With HSE, we obtain for a Sb-on-N substitution (Sb_{N}) in wurtzite aluminum nitride (charge +3, spin 3/2, about C3v symmetry, nucleus: N with 4 Al at 1.82 to 1.91 Å, 3.42 Å from the atom with the most spin, mean of 3 alike) (remark: the ground state is unsure) an isotropic ¹⁴N hfcc of 1.99 MHz, a dipolar hyperfine coupling T of ¹⁴N (A∥ = A_iso + 2T) of 0.97 MHz, an e²Qq/h (¹⁴N) of 0.26 MHz, a η of 0.45, a Voronoi spin population of the atom of 0.052 electrons and a local s-channel spin population (PAW-sphere projection) of 0.003 electrons.